First-principles data

formula & symmetry & method & volume [Å³/atom] \\
\hline
CuMn7(PO4)12 & P1 & r2SCAN+U & 11 \\